Within rev-vdW-DF2, adsorbed H2 on chd-precovered (1.8 nm⁻²) Ru(10-15) (1.69 nm² cell, chd: 1,3-cyclohexadiene) (remark: an adsorbed state may be short-lived; it may split as it lands) is found to have a shortest H-Ru distance (adsorbate H, surface Ru) of 1.74 Å and an intramolecular H–H bond length of the adsorbed species of 0.95 Å.